First-principles data

r²SCAN+rVV10 gives Rb2Ni3Se4 (Fmmm) (remark: without LO-TO splitting) a top optical phonon of 306 cm⁻¹.

r²SCAN predicts that Zn2Pt3O8 (P2/m) (temperature: 300) has a free path beyond which half of the heat is carried at 300 K by the Boltzmann equation in r2SCAN of 145.9 nm.

r²SCAN+rVV10 gives Hg4TaCl6 (Ama2) a width of the clear window above the lowest plasmon of 0.00 eV, a width of the hyperbolic range of photon energy of 1.78 eV, a chroma C* of 11, a lightness L* of 57, a redness a* of 11 and a yellowness b* of 3.

G0W0 with spin-orbit coupling gives Cd₂SiF₆ (#160) a calculated band gap of 4.5 eV.

r²SCAN+rVV10 gives Cs₂GeOSe₂ (#12) a density of 4.28 g/cm³, an energy above competing phases of 25 meV/atom and a cohesive energy of 3.69 eV/atom.

r²SCAN predicts that MgSc₂Se₄ spinel has a volume of 25 Å³ per atom.

HSE gives K₂AuOH (#11) a calculated least direct gap of 3.16 eV.

optB86b-vdW gives InC₂N₃ (#2) an energy above competing phases of 318 meV/atom.

PBEsol with the coupling to phonons gives Sc2Tc3Ru (P63/mmc) a Sommerfeld coefficient γ of 29.75 mJ/(mol K²).

GGA-PBEsol predicts that Ca₂BiH₂ (#139) has an energy of formation of -0.8 eV per atom.

r²SCAN+D4 predicts that LuCl₃ (#194) has an energy of formation of -2.5 eV per atom. Experiment gives LuCl3 (monoclinic AlCl3 type, C2/m) a formation enthalpy of -986 kJ/mol (298 K, calorimetry).

r²SCAN+rVV10 predicts that LaPd₂Ga₃ (#191) has a net moment of 0.0 μB per atom.